gallium antimonide, Fe_i center
functional: DD-RSH-CAM
closest iron–gallium distance, charge state +2: 2.76 angstrom
closest iron–gallium distance, charge state +1: 2.67 angstrom